Computed values

cluster of 5 Ir atoms on the bare (0001) surface of α-Al2O3, lowest form found, unreacted with the surface
functional: r²SCAN+rVV10
remark: this method missed its lab check
binding energy per atom against isolated adatoms (positive if bound): 2.58 eV
energy to detach one atom as an isolated adatom: 3.30 eV
energy per atom relative to the bulk metal: 2.80 eV
binding energy per atom against free atoms (positive if bound): 4.78 eV
energy to split into adsorbed clusters of 3 and 2 atoms: 3.57 eV

Mo_3 on single-layer WSe2, lowest form found, unreacted with the surface
functional: rev-vdW-DF2
remark: the same calculation in r2SCAN+rVV10 missed its lab check; a cluster changed between flat and heaped in this method; the flat form isn't level
binding energy per atom against isolated adatoms (positive if bound): 2.28 eV
energy per atom relative to the bulk metal: 3.63 eV
binding energy per atom against free atoms (positive if bound): 3.13 eV

a 6-atom Ag cluster on Al(111), lowest form found, unreacted with the surface
functional: RPBE
remark: the same calculation in r2SCAN+rVV10 missed its lab check; a larger cell may hold a lower, longer shape
binding energy per atom against isolated adatoms (positive if bound): 0.22 eV
energy to detach one atom as an isolated adatom: 0.35 eV
energy per atom relative to the bulk metal: 0.04 eV
binding energy per atom against free atoms (positive if bound): 1.97 eV
energy to split into adsorbed clusters of 4 and 2 atoms: 0.47 eV
energy to split into adsorbed clusters of 3 and 3 atoms: 0.40 eV

Ru ad-cluster of 3 atoms on Mo(110), lowest form found, unreacted with the surface
functional: RPBE
remark: the same calculation in r2SCAN+rVV10 missed its lab check
binding energy per atom against isolated adatoms (positive if bound): 0.02 eV
energy to detach one atom as an isolated adatom: 0.14 eV
energy per atom relative to the bulk metal: 0.19 eV
binding energy per atom against free atoms (positive if bound): 5.79 eV

Sn_3 cluster on α-cristobalite SiO2(101) with 4.9 single silanols per nm², lowest form found, unreacted with the surface
functional: r²SCAN+rVV10
remark: this method missed its lab check; the flat form isn't level
binding energy per atom against isolated adatoms (positive if bound): 1.26 eV
energy to detach one atom as an isolated adatom: 2.14 eV
binding energy per atom against free atoms (positive if bound): 2.03 eV

2-atom Ta cluster on Ru(0001), with a full layer of H in fcc hollows, lowest form found, including any reaction with the surface
functional: RPBE
remark: the same calculation in r2SCAN+rVV10 missed its lab check; it reacts with the surface, and a lower structure may well be missing
binding energy per atom against isolated adatoms (positive if bound): 0.73 eV
energy per atom relative to the bulk metal: 0.93 eV
binding energy per atom against free atoms (positive if bound): 6.54 eV

a 2-atom Rh cluster on monolayer 1T-HfS2, lowest form found, including any reaction with the surface
functional: DFT (PBEsol)
remark: the same calculation in r2SCAN+rVV10 missed its lab check; it reacts with the surface, and a lower structure may well be missing
binding energy per atom against isolated adatoms (positive if bound): 0.58 eV
energy per atom relative to the bulk metal: 0.64 eV
binding energy per atom against free atoms (positive if bound): 6.03 eV

Ni ad-cluster of 6 atoms on Rh(111), lowest form found, unreacted with the surface
functional: r²SCAN+rVV10
remark: this method missed its lab check; the slab's magnetism may be an artefact
binding energy per atom against isolated adatoms (positive if bound): 0.53 eV
energy to detach one atom as an isolated adatom: 0.84 eV
energy per atom relative to the bulk metal: 0.54 eV
binding energy per atom against free atoms (positive if bound): 4.30 eV
energy to split into adsorbed clusters of 4 and 2 atoms: 1.38 eV
energy to split into adsorbed clusters of 3 and 3 atoms: 1.07 eV

Ir_6/NH-TiN(111) (full NH layer on the next N sites), lowest form found, unreacted with the surface
functional: RPBE
remark: the same calculation in r2SCAN+rVV10 missed its lab check; a larger cell may hold a lower, longer shape; rests on an intact structure that is metastable against reacting with the surface; an idealized termination
binding energy per atom against isolated adatoms (positive if bound): 1.65 eV
energy to detach one atom as an isolated adatom: 2.68 eV
energy to split into adsorbed clusters of 4 and 2 atoms: 3.95 eV
energy to split into adsorbed clusters of 3 and 3 atoms: 4.63 eV

Mo_3 on single-layer MoS2, lowest form found, unreacted with the surface
functional: rev-vdW-DF2
remark: the same calculation in r2SCAN+rVV10 missed its lab check; the flat form isn't level
binding energy per atom against isolated adatoms (positive if bound): 1.77 eV
energy per atom relative to the bulk metal: 3.28 eV
binding energy per atom against free atoms (positive if bound): 3.48 eV

4-atom Co cluster on clean beta-phase Mo2N(001), lowest form found, unreacted with the surface
functional: RPBE
remark: the same calculation in r2SCAN+rVV10 missed its lab check; rests on an intact structure that is metastable against reacting with the surface
binding energy per atom against isolated adatoms (positive if bound): 0.29 eV
energy to detach one atom as an isolated adatom: 0.59 eV
energy per atom relative to the bulk metal: 0.87 eV
binding energy per atom against free atoms (positive if bound): 3.48 eV
energy to split into adsorbed clusters of 2 and 2 atoms: 1.20 eV

IrO2(110)-supported Ru_3 cluster (bare support), lowest form found, unreacted with the surface
functional: r²SCAN+rVV10
remark: this method missed its lab check; may include a change of the surface itself; the thin slab distorts
binding energy per atom against isolated adatoms (positive if bound): 0.78 eV
energy to detach one atom as an isolated adatom: 0.80 eV